First-principles data

Compound; Space group; System; Functional; Remark; Result
amorphous Si₃N₄ surface with 4.3 NH₂ nm⁻² and 4.3 NH nm⁻²; -; reaction N-H* + Ru(chd)(CO)3 → N-Ru(CO)3(chd·H)* (Ru(chd)(CO)3 = tricarbonyl(1,3-cyclohexadiene)ruthenium), 10 Pa gas pressure, 1.16 nm² cell; transition-state theory on HSE06-D3(BJ)//r2SCAN+rVV10; "r2SCAN+rVV10 missed its lab check on sticking probabilities; a lower path may exist; its edge-sharing tetrahedra may be unusually reactive; one patch of a glass that a learned potential made; the product can fall back, so it assumes a further step that takes 1 s; the slab has a lower form; with estimated vibrations"; "log10 of the net rate per site in s⁻¹, ignoring competing reactions (150 °C) -19.5; log10 of the net rate per site in s⁻¹, ignoring competing reactions (250 °C) -18.3; log10 of the net rate per site in s⁻¹, ignoring competing reactions (350 °C) -17.6; log10 of the net rate per site in s⁻¹, ignoring competing reactions (450 °C) -17.0"
Si(111) with one H on each top Si atom; -; etch step Cl2(g) → Cl (on a further Si) + Cl (on its neighbour Si), with the surface's Si-Si and Si-Si and Si-H parted (the first reaction of Cl2 near the Si-Si back bond of (*Si)3SiH), surface area of 1.15 nm² per cell; r2SCAN+rVV10; -; "zero-point correction to the activation barrier (from the adsorbed state) -0.01 eV; zero-point correction to the transition-state energy (relative to the separated reactants) 0.01 eV; zero-point correction to the adsorption energy before reaction 0.02 eV; zero-point correction to the reaction energy (from the separated reactants to the product) 0.03 eV"
interstitial O at the coincidence interface of tetragonal MoSi2(110) with two sheets of graphene; -; area per solute 0.71 nm², commensurate at 4:13 surface cells, twist angle of 13.9°, in-plane strains of 2.1% and 1.8% in the graphene; r2SCAN+rVV10; "the same calculation in r2SCAN missed its lab check; an idealized interface, with no sites tried inside the graphene"; "Rice-Wang change in the work of separation per solute atom (negative if embrittling) (solute on the graphene fracture surface) 4.18 eV; change in the work of separation per area (solute on the graphene fracture surface) 0.95 J/m²"
zinc-blende GaP; F-43m; N on P's site next to interstitial H, in its lowest form at each charge; HSE06; not checked against measurements; "transition level above valence band (+1/0) 1.34 eV; pressure coefficient of the transition level's height above the valence band (+1/0) -11 meV/GPa; pressure coefficient of the transition level's depth below the conduction band (+1/0) -8 meV/GPa"
surface-fluorinated monoclinic HfO₂(-111) (F coverage: 18.3 atoms/nm²); -; reaction Hf* + F* + HNMe2(g) → Hf(NMe2)* + HF(g) at a top Hf atom (originally bonded to already come out onto the surface, 6.3 Å from its site, and has 6 F), after surface restructuring, in a cell of 1.31 nm²; rev-vdW-DF2//r2SCAN+rVV10; "not checked against measurements; the surface has many rebuilt forms, and lower ones may exist; the surface is metastable, as it has a lower form"; reaction energy of the ligand's uptake 0.90 eV
gas-phase reaction [InBr3]2 → 2 InBr3; -; -; a collision-limit estimate on ωB97M-V//PBE0-D3(BJ); not checked against measurements; "log10 of an upper bound on the high-pressure rate constant in s⁻¹ (200 °C) 6.3; log10 of an upper bound on the high-pressure rate constant in s⁻¹ (300 °C) 8.5; log10 of an upper bound on the high-pressure rate constant in s⁻¹ (400 °C) 10.0"
low-density amorphous InGaZnO₄ (5.24 g/cm³); -; "O atom (bonded to 2 In, 1 Ga and 1 Zn; 2.60 Å from the defect) at an O vacancy holding two H (charge 0; as two H on metals; the missing O was bonded to 2 In and 2 Zn; nearest metals Zn at 2.1 Å, In at 2.2 Å, Zn at 2.6 Å, In at 3.2 Å and Ga at 3.4 Å)"; r²SCAN; "not checked against measurements; a learned potential made the glass; includes a lasting rearrangement of the glass; with the core hole its sign may differ"; "initial-state O 1s binding-energy shift (relative to its element's mean in the defect-free film) 0.43 eV; initial-state O 1s binding-energy shift (relative to the same atom without the defect) -0.08 eV"
Ni(Me-amd) adsorbed on Al/Ni-terminated NiAl(110) precovered with 4.9 CN per nm²; -; 1.64 nm² cell, Me-amd: N,N'-dimethylacetamidinate; r2SCAN+rVV10//rev-vdW-DF2; the same calculation in rev-vdW-DF2 missed its lab check on clean surfaces; formation energy (against Ni(s), CH4(g), NH3(g) and H2(g)) 3.75 eV
amorphous indium gallium zinc oxide with an atomic ratio of In:Ga:Zn = 10:1:1; -; "In atom (neighbours O at 2.12, 2.15, 2.16, 2.22, 2.38 and 2.63 Å; nearest metal Ga at 3.00 Å; 2.86 Å from the defect) at an O vacancy (charge +2; the missing O was bonded to 3 In; nearest metals In at 2.4 Å, In at 2.6 Å, In at 2.9 Å, In at 2.9 Å and Zn at 3.2 Å)"; LAK on r2SCAN geometries; "such values missed their lab check, which had only other elements; a learned potential made the glass; the sign means little, as η is near 1"; "quadrupole coupling C_Q of ¹¹⁵In -193 MHz; field-gradient asymmetry η 0.91"
initially clean AlN(10-10) with 2.2 nm⁻² of N replaced, each by 3 F; -; surface area of 0.93 nm² per cell; r2SCAN+rVV10; from a provisional projection; "mean ICOHP of the intact back bonds to N before the modification (surface Al bonded to 1 F of the added atoms) -5.81 eV; mean ICOHP of the intact back bonds to N after the modification (surface Al bonded to 1 F of the added atoms) -5.59 eV"
amorphous In2O3; -; "O atom (bonded to 4 In; 3.68 Å from the defect) at an O vacancy holding one H (charge +1; as H on metal; the missing O was bonded to 3 In; nearest metals In at 2.2 Å, In at 2.2 Å, In at 2.3 Å, In at 3.8 Å and In at 3.8 Å)"; r²SCAN; "not checked against measurements; a learned potential made the glass; without the cell's charged background, about 0.2 eV higher per unit of positive charge; with the core hole its sign may differ"; "initial-state O 1s binding-energy shift (relative to its element's mean in the defect-free film) -0.02 eV; initial-state O 1s binding-energy shift (relative to the same atom without the defect) 0.12 eV"
unsupported 6-cation-layer (001) slab cleaved from ferroelectric o-ZrO₂ (Pca21); -; bulk polarization along c, 1×2 supercell, OH⁻ on the positive termination and H⁺ on the negative one, each at a coverage of 1 per 53 Å² cell; one-shot HSE06 on r2SCAN+rVV10 orbitals and geometries; "not checked against measurements; includes the effect of the field from its faces' net charge"; "excess energy per surface area (mean of both faces, relative to the crystal and free H2O at 0 K) 1.339 J/m²; energy relative to the bulk monoclinic (P21/c) phase and free H2O at 0 K 434.1 meV per cation"
Si-terminated bare CoSi₂(111) surface (outermost trilayer Si-Co-Si); -; S atom (bonded to H and C, and to Co of the surface) of intact adsorbed EtSH, θ = 0.91 nm⁻²; r2SCAN ΔSCF on r2SCAN+rVV10 geometries; not checked against measurements; "core-level S 2p3/2 binding-energy shift (relative to S bonded to H and C in gaseous EtSH, after adding the adsorbate-free surface's work function) -0.33 eV; initial-state part of the S 2p3/2 shift (relative to S bonded to H and C in gaseous EtSH, after adding the adsorbate-free surface's work function) 2.75 eV; final-state (screening) part of the S 2p3/2 shift (relative to S bonded to H and C in gaseous EtSH, after adding the adsorbate-free surface's work function) -3.08 eV"
clean Mo(110); -; etch step Cl2(g) → 2 Cl (each on 3 Mo) (Cl2 breaking its Cl-Cl bond), surface area of 1.12 nm² per cell; rev-vdW-DF2//r2SCAN+rVV10; not checked against measurements; reaction energy (from the separated reactants to the product) -6.06 eV
0°-aligned heterobilayer with a MoS₂ bottom layer, a WS₂ top layer and the stacking sequence AbA CaC; -; stacking order: bottom → top, anions: uppercase, in-plane lattices: strained to match; HSE06-D3(BJ) on r2SCAN+rVV10 geometries; "not checked against measurements; sensitive to the layer spacing, which this method didn't relax"; energy relative to AbA BcB stacking -1.53 meV per unit cell
gas-phase reaction Ge(SiMe3)Cl3 → GeCl3 + SiMe3; -; -; ωB97M(2)//PBE0-D3(BJ); -; bond dissociation enthalpy at 298 K 337.4 kJ/mol
dissociative electron capture by gaseous TiCl₃ to give TiCl₂ + Cl⁻; -; -; ωB97M-V//ωB97X-D3(BJ); not checked against measurements; thermochemical threshold energy at 0 K 0.80 eV
protonolysis reaction Pt(CH₂CHCH₂)₂(g) + CH₃OH(g) → Pt(CH₂CHCH₂)(CH₃O)(g) + CH₃CHCH₂(g); -; -; ωB97X-D3(BJ); -; "Pt-C distance (reacting bond in the first reactant) 2.11 Å; Pt-C Mayer bond order (reacting bond in the first reactant) 1.77; Hirshfeld charge on the Pt in the first reactant 0.27 e; H-O distance (reacting bond in the second reactant) 0.96 Å; H-O Mayer bond order (reacting bond in the second reactant) 0.98"
Al; #225; (111) cleavage through a layer of substitutional Mn on Al sites, 3.63 Mn atoms/nm² (1 per 4 primitive surface cells), charge-neutral supercell, cleaved between atomic layers 2.30 Å apart, Mn on the relaxed cleavage surface; r²SCAN; -; work function (of the face with Mn) 4.11 eV
gas-phase reaction VO(OH)3 → VO(OH)2 + OH; -; -; a collision-limit estimate on CCSD(T)//PBE0-D3(BJ); not checked against measurements; "log10 of an upper bound on the high-pressure rate constant in s⁻¹ (200 °C) -25.4; log10 of an upper bound on the high-pressure rate constant in s⁻¹ (300 °C) -17.8; log10 of an upper bound on the high-pressure rate constant in s⁻¹ (400 °C) -12.4"
amorphous indium gallium zinc oxide with an atomic ratio of In:Ga:Zn = 2:1:2; -; "In atom (bonded to 4 O; to 5 O without the defect; 2.44 Å from the defect) at an O vacancy (charge +2; the missing O was bonded to 2 In, 1 Ga and 1 Zn; nearest metals Ga at 2.1 Å, Zn at 2.4 Å, In at 2.4 Å, In at 2.6 Å and Ga at 3.2 Å)"; HSE06 on r2SCAN geometries; "such values missed their lab check, which had only other elements; a learned potential made the glass"; quadrupole coupling C_Q of ¹¹⁵In -287 MHz
acid hydrolysis of the P–O bond in PO(OH)₂-OPO(OH)₂ (a cluster model of phosphosilicate glass) by H₃O⁺ in aqueous solution; -; 3 added explicit waters, c(etchant) = 1 mol/L, along the associative path; B3LYP-D4/C-PCM; "this method missed its lab check; probably too high, as the hydronium must stay beside the bond"; Gibbs energy rise at 25 °C (between the two points that set ωB97M-V's barrier) 103.1 kJ/mol
anatase TiO₂ co-doped with 1 Y and 1 V on Ti sites per 8 formula units; -; lowest-energy configuration found, zero stress, space group Cm, ideal anatase axes with a ≤ b; r2SCAN+rVV10; "not checked against measurements; functionals give different space groups; includes local shifts around the defects"; "mean polar displacement of Ti along a 0.008 Å; mean polar displacement of Ti along b 0.000 Å; mean polar displacement of Ti along c 0.014 Å"
surface step Al(CH₃)₂Cl* + TaI₅* → Al(CH₃)₂ClI* + TaI₄* on the aluminum-terminated (110) face of Al₃Ta; -; -; optB88-vdW//rev-vdW-DF2; "the same calculation in rev-vdW-DF2 missed its lab check; close to its periodic image, so may depend on the cell's size; further bonds break past the saddle"; activation barrier from the separately adsorbed reactants 0.83 eV